Simulation summary

According to DFT (r2SCAN), monoclinic Cd2MgZnS3Te (Pm) has a cell parameter a of 6.769 angstrom, a b lattice parameter of 4.188 angstrom and a unit-cell parameter c of 7.183 angstrom.
According to DFT (r2SCAN), tetragonal ScGaAl2P4 (P4/mmm) (+3% biaxial strain in the (001) plane) has a cell parameter a of 3.751 angstrom and a unit-cell parameter c of 10.09 angstrom.